Computed values

Compound  Symmetry  Case  Functional  Remark  Result
YAgSe2  P-421m  (100) surface, 16.6 Å film  DFT (LDA)  doubtful: it includes the strain energy of another functional's geometry  surface energy σ 0.70 J/m2
MgYCu4  F-43m  neutral Y vacancy, 24-atom cell  DFT (PBEsol)  -  D(E) averaged from about 0.4 eV below to about 0.4 eV above EF 0.504 states/eV per atom